First-principles data

At the DFT-r2SCAN level, Al3MnRh2 (P4/mmm, no. 123) (+3% biaxial strain in the (110) plane, other dimensions held) shows a mean distance to the nearest neighbour of 2.602 Å, a shortest distance from Mn to its first shell of neighbours of 2.696 Å and a longest distance from Mn to its first shell of neighbours of 2.743 Å.
According to WC, V2Ti2CN (Pm) has a density of states within about 0.2 eV of the Fermi level of 0.600 states/eV per atom.
According to TASK, NaPbCl3 (Pm) has a mean electron mass of 0.89 m_e.
At the DFT-PBEsol level, NbNi (P4/nmm) shows a volume of 14.1 Å³/atom.